RPBE//rev-vdW-DF2 gives Mo(CH3NCH2)(N(CH3)2)3 adsorbed on Si-terminated tetragonal MoSi2(112) (remark: the same calculation in rev-vdW-DF2 missed its lab check) a reaction energy to form it from solid molybdenum and gaseous CH4, NH3 and H2 of 10.81 eV.

HSE06 on r2SCAN geometries gives a Zn atom (bonded to 4 O; 2.61 Å from the defect) at interstitial H (charge -1; as a hydroxyl; nearest metals Ga at 2.4 Å, Zn at 2.6 Å, Zn at 2.8 Å, In at 2.9 Å and Ga at 3.0 Å) in amorphous In-Ga-Zn oxide (In:Ga:Zn = 4:2:3) (remark: such values missed their lab check; a learned potential made the glass; metals trap two of the electrons, and in HSE06 such forms are almost never as stable as charge +1) a QCC C_Q for Zn-67 of 18.6 MHz.